Computed values

When O/4H-SiC(11-20) at 22.4 O per nm², starting from the bare surface (cell area 1.07 nm²) is calculated with r²SCAN+rVV10 (remark: a lower structure may exist; a rebuilt layer, which a real surface needn't reach), the ⟨q$_{Bader}$⟩ before modification, lifted surface Si bonded to 4 added O is 2.76 e and the mean Bader charge on the modified surface, lifted Si bonded to 4 added O is 3.33 e. We ran r²SCAN+rVV10 on a rearranged form of bare C54-TiSi$_2$(001), after adsorbing 7.7 O per nm² (cell area 1.57 nm²) (remark: a rebuilt layer, which a real surface needn't reach) and found that its mean net atomic charge (Bader) before modification, surface Si that gains 1 added O neighbours is -0.61 e, its avg. Bader partial charge, surface Si carrying 1 added O, after modification is 0.40 e, its mean length of the intact back bonds to Si, Ti before the modification (surface Si bonded to 1 O of the added atoms) is 2.509 Å and its mean length of the intact back bonds to Si, Ti after the modification (surface Si bonded to 1 O of the added atoms) is 2.603 Å.